First-principles data

At the DFT-PBE level, the HS–Si(O)–NH–Si–Cl dimer under +0.5% strain shows a strain and crowding energy of 0.93 eV per dimer.
At the DFT-PBE level, Cl–Si–Si–H dimers at −1% strain shows a strain and crowding energy of 0.05 eV per dimer and an ionisation energy of 5.23 eV.
According to DFT-PBE, the H2N–Si–CH2–Si(NH)–OH dimer configuration (strain = +0.5%) has a strain and crowding energy of 1.25 eV per dimer.
At the DFT-PBE level, the +0.5%-strained surface with H-Si-S-Si-CH3 dimer units shows a strain and crowding energy of 0.37 eV per dimer and an ionisation energy of 4.67 eV.
At the DFT-PBE level, the NH-bridged dimer F-Si(CH2)-NH-Si-Cl (strain = +1.5%) shows a strain and crowding energy of 1.09 eV per dimer and an ionisation energy of 5.34 eV.
At the DFT-PBE level, the H2N–Si–CH2–Si(O)–OH dimer configuration (strain = +0.5%) shows a strain and crowding energy of 0.92 eV per dimer and an ionisation energy of 3.61 eV.
According to DFT-PBE, a surface terminated by HO–Si(O)(O)–Si–H dimers has a strain and crowding energy of 0.50 eV per dimer.
According to DFT-PBE, the NC–Si(NH)–Si–H surface dimer at +1.5% strain has a strain and crowding energy of 1.10 eV per dimer.
At the DFT-PBE level, the H3C–Si(μ-NH)Si–CCH dimer structure strained by +1.5% shows a strain and crowding energy of 0.64 eV per dimer and an ionisation energy of 3.38 eV.
According to DFT-PBE, the Si–O–Si dimer capped by H3C– on the left and –OH on the right under −2% applied strain has a strain and crowding energy of 0.23 eV per dimer and an ionisation energy of 3.96 eV.
At the DFT-PBE level, H3CO–Si(NH)–NH–Si–OCH3 dimers at −1% strain shows a strain and crowding energy of 1.08 eV per dimer and an ionisation energy of 3.11 eV.
At the DFT-PBE level, a surface of HO–Si(O)(O)–Si–CCH dimers at a strain of −1% shows a strain and crowding energy of 0.58 eV per dimer and an ionisation energy of 4.15 eV.
According to DFT-PBE, the +0.5% strained H2N-Si-O-Si(O)(O)-F surface dimer has a strain and crowding energy of 0.12 eV per dimer and an ionisation energy of 5.00 eV.
According to DFT-PBE, the Si–CH2–Si(O) dimer with HO– (left) and –OH (right) terminal groups has a strain and crowding energy of 0.61 eV per dimer and an ionisation energy of 5.24 eV.
At the DFT-PBE level, the −1%-strained surface with F-Si-O-Si-OH dimer units shows a strain and crowding energy of -0.25 eV per dimer and an ionisation energy of 5.92 eV.
At the DFT-PBE level, the O-bridged Si dimer terminated by Br (left) and NH2 (right) shows a strain and crowding energy of 0.18 eV per dimer and an ionisation energy of 4.84 eV.